SrLuPt2Ga2 (P-3m1, no. 164) was studied in MACE-MPA-0 (machine-learned potential), where its lowest optical phonon at the zone centre (negative if imaginary) equals 58.16 cm⁻¹.

Within PET-OMat-S (machine-learned potential), TaZnNi (P63/mmc) is found to have a lowest optical phonon at the zone centre (negative if imaginary) of 61.99 cm⁻¹.

Within r2SCAN, Sc3Bi2Se (Immm, no. 71) (in the unit cell of Sc3Sb2Se) is found to have a lowest optical phonon at the zone centre (negative if imaginary) of 51.52 cm⁻¹.

Within MACE-MPA-0 (machine-learned potential), HfRhNiCu (Pmmm, no. 47) is found to have a lowest optical phonon at the zone centre (negative if imaginary) of 124.8 cm⁻¹.

Within r2SCAN, KGaSnSeS3 (P1, no. 1) (in the unit cell of KGaGeSeS3) is found to have a lowest optical phonon at the zone centre (negative if imaginary) of 61.71 cm⁻¹.

2H-WSe2 (P63/mmc, no. 194) (+6.75% [1-100]/[11-20] shear strain) was studied in HSE06+D3, where its lowest optical phonon at the zone centre (negative if imaginary) equals 19.97 cm⁻¹.

Within HSEsol, Ta5V (P4/mmm, no. 123) is found to have a lowest optical phonon at the zone centre (negative if imaginary) of 48.05 cm⁻¹.

Within r2SCAN, orthorhombic LaTaO4 ((100) in-plane biaxial strain of -1.5%) is found to have a lowest optical phonon at the zone centre (negative if imaginary) of 38.30 cm⁻¹.

Within PBEsol, CaAs2S3O (Cm, no. 8) is found to have a lowest optical phonon at the zone centre (negative if imaginary) of -77.82 cm⁻¹.

Within r2SCAN, Mg2CdZnTe4 (P-4m2) (at 3 GPa) is found to have a lowest optical phonon at the zone centre (negative if imaginary) of 29.31 cm⁻¹, a mean electronic relative permittivity of 6.164 and a long-wavelength refractive index (mean over directions) of 2.483.

Pb4SSe2Te (R3m, no. 160) was studied in HSE06, where its lowest optical phonon at the zone centre (negative if imaginary) equals 15.75 cm⁻¹.

Within HSE06, L10 VPt ((001) in-plane biaxial strain of +1%) is found to have a lowest optical phonon at the zone centre (negative if imaginary) of 174.1 cm⁻¹.

YSnN2 (R-3m, no. 166) was studied in PET-OMat-S (machine-learned potential), where its lowest optical phonon at the zone centre (negative if imaginary) equals -37.85 cm⁻¹.

La2Rh4NiPdB2 (I4/mmm, no. 139) (-3% strain applied along the [001] axis) was studied in MACE-MPA-0 (machine-learned potential), where its lowest optical phonon at the zone centre (negative if imaginary) equals 28.97 cm⁻¹.

Mn3Pt2 (P4/mmm) (-2% uniaxial strain along [100]) was studied in PBEsol (remark: not the ground state; doubtful), where its lowest optical phonon at the zone centre (negative if imaginary) equals 48.93 cm⁻¹.

Au3Ag2 (C2/m) (at 8 GPa) was studied in PBEsol, where its lowest optical phonon at the zone centre (negative if imaginary) equals 73.02 cm⁻¹.

Within MACE-MPA-0 (machine-learned potential), ZrMoNbN3 (P3m1) is found to have a lowest optical phonon at the zone centre (negative if imaginary) of 69.18 cm⁻¹.

Within r2SCAN, YAl2Ga2N5 (R3m, no. 160) (in the unit cell of ScAl2Ga2N5) is found to have a lowest optical phonon at the zone centre (negative if imaginary) of -30.93 cm⁻¹, a mean electronic relative permittivity of 5.514, a long-wavelength refractive index (mean over directions) of 2.348 and a birefringence (extraordinary less ordinary index) of -0.146.

Within r2SCAN, Ga7As4Sb3 (R3m, no. 160) (P = 8 GPa) is found to have a lowest optical phonon at the zone centre (negative if imaginary) of 29.79 cm⁻¹.

Within LDA, SnMoTe4 (Cm, no. 8) is found to have a lowest optical phonon at the zone centre (negative if imaginary) of 48.61 cm⁻¹.

MnPd2In (Fm-3m, no. 225) was studied in PBEsol, where its lowest optical phonon at the zone centre (negative if imaginary) equals 120.2 cm⁻¹.

MgPb3S4 (C2/m, no. 12) was studied in LC-ωPBE, where its lowest optical phonon at the zone centre (negative if imaginary) equals 47.01 cm⁻¹.

Within HSE06, CdRh2Al (Fm-3m, no. 225) (in the unit cell of CdRh2In) is found to have a lowest optical phonon at the zone centre (negative if imaginary) of 144.4 cm⁻¹.

Within PET-OMAD-S (machine-learned potential), HfZr3Cu2 (P4mm, no. 99) is found to have a lowest optical phonon at the zone centre (negative if imaginary) of 68.38 cm⁻¹.